Q: What does HSE06 give for the (100) surface of MgCuAs (P4/nmm) (ending in half a plane of MgCuAs over MgCuAs, from the bulk band edges)?
A: The E_vac − E_VBM is 4.07 eV.

Q: What does HSE06 give for the CaReO4Cl·2H2O(130) surface (#63) (terminated by O (out of ReO4) over ClH2, ReO3 (out of ReO4) and Ca, from the bulk band edges)?
A: The E_vac − E_VBM is 8.63 eV.

Q: What does r2SCAN give for the BaSr2ZnO4(100) surface (#63) (terminated by BaSr2ZnO4 over BaSr2ZnO4, from the bulk band edges)?
A: The E_vac − E_VBM is 3.99 eV.

Task: estimate the HSE06 result for the SrCrF6(100) surface (#12) (terminated by F over 2 F, from the bulk band edges).
Answer: E_vac − E_VBM 9.51 eV